1. amorphous Ga-Zn-O with Ga:Zn = 5:1, O atom (neighbours Ga at 1.84 Å (which has 3 O), Ga at 1.86 Å (4 O), Zn at 2.04 Å (5 O); 3.13 Å from the defect) at an O vacancy holding one H (charge 0; as H on metal; the missing O was bonded to 3 Ga; nearest metals Ga at 1.5 Å, Ga at 2.9 Å, Ga at 3.1 Å, Ga at 3.2 Å and Ga at 3.3 Å): HSE06 on r²SCAN geometries (remark: not checked against measurements; a learned potential made the glass; this form is never the stable one in HSE06) ¹⁷O isotropic hyperfine coupling constant -55.8 MHz, ¹⁷O hyperfine coupling A$_{xx}$ (smallest-magnitude principal value) -42.1 MHz, ¹⁷O HFC tensor principal value of intermediate magnitude -42.3 MHz, principal ¹⁷O HFCC (largest in magnitude) -83.1 MHz
2. amorphous form of InGaZnO$_{4}$, O atom (neighbours Ga at 1.89 Å (which has 3 O), Zn at 1.99 Å (4 O), Zn at 2.04 Å (4 O), In at 2.25 Å (5 O); 2.82 Å from the defect) at an O vacancy holding one H (charge 0; as H on metal; the missing O was bonded to 1 In, 1 Ga and 2 Zn; nearest metals Ga at 2.0 Å, Zn at 2.2 Å, In at 2.3 Å, Zn at 2.4 Å and In at 3.5 Å): HSE06 on r²SCAN geometries (remark: not checked against measurements; a learned potential made the glass; it may ionize in a larger cell; this form is never the stable one in HSE06) ¹⁷O isotropic hyperfine coupling constant -148 MHz, ¹⁷O hyperfine coupling A$_{xx}$ (smallest-magnitude principal value) -136 MHz, ¹⁷O HFC tensor principal value of intermediate magnitude -137 MHz, principal ¹⁷O HFCC (largest in magnitude) -172 MHz
3. In-Ga-Zn oxide (amorphous, 2:3:1 metal atomic ratio), O atom (neighbours Ga at 1.83 Å (which has 3 O), Ga at 1.88 Å (4 O), In at 2.47 Å (6 O); 3.23 Å from the defect) at an O vacancy (charge +1; the missing O was bonded to 1 In and 2 Ga; nearest metals Ga at 1.8 Å, In at 2.0 Å, Ga at 2.2 Å, Zn at 3.0 Å and In at 3.2 Å): LAK on r²SCAN geometries (remark: not checked against measurements; a learned potential made the glass; this form is never the stable one in HSE06) ¹⁷O isotropic hyperfine coupling constant -49.4 MHz, ¹⁷O hyperfine coupling A$_{xx}$ (smallest-magnitude principal value) -39.1 MHz, ¹⁷O HFC tensor principal value of intermediate magnitude -39.6 MHz, principal ¹⁷O HFCC (largest in magnitude) -69.6 MHz